Computed values

Ir4Tl4AlB (C2/m, no. 12) was studied in r2SCAN, where its ⟨d⟩ from the Tl site to its 9 NNs equals 3.012 Å.